Computed values

| Formula | Case | Functional | Remark | Shortest Mo-N distance from the solute [angstrom] | Shortest Mo-Ru distance from the solute [angstrom] | net Bader charge of the Mo solute [e] | m_Hirshfeld of the Mo solute [μ_B] | V_Voronoi of the Mo solute [Å3] |
|---|---|---|---|---|---|---|---|---|
| Mo segregant at the N-terminated Ru(0001)/TiN(111) coincidence interface | solute at its lowest-energy site, one per 1.01 nm², with TiN strained 0.3% and 0.3% to fit a 16:13 surface-cell match at 13.9° rotation | r2SCAN meta-GGA | an idealized interface, with no sites tried inside the TiN | 2.12 | 2.66 | 1.20 | 0.00 | 12.4 |